Simulation summary

compound	space group	theory	elastic shear modulus [GPa]	Young's modulus [GPa]
Ga₃Li₃N₄	R3m	r²SCAN	104	247